First-principles data

Q: What does B3LYP-D4/C-PCM with 12 explicit outer waters give for [Cd(C<sub>2</sub>H<sub>7</sub>O<sub>7</sub>P<sub>2</sub>)(H<sub>2</sub>O)<sub>4</sub>]+ (solvent: water) (octahedral, singlet, ligand bound by 1 alcohol OH and 1 phosphoryl O, protonated at coordinated alcohol O and phosphoryl O ×3; ligand, in any protonation state: 1-hydroxyethane-1,1-diphosphonate)?
A: The mean cadmium–phosphoryl oxygen bond length is 2.274 angstrom, the ⟨r(Cd–OH_alcohol)⟩ is 2.417 angstrom, the ⟨r(Cd–OH2)⟩ is 2.336 angstrom, the total number of HBs donated to the outer solvating waters is 9 and the total number of HBs accepted from the outer solvating waters is 5.